First-principles data

1. gaseous PbH4⁺, doublet, in loosely held pieces, cation of: lead tetrahydride: ωB97X-D3(BJ) shortest Pb-H distance 1.779 Å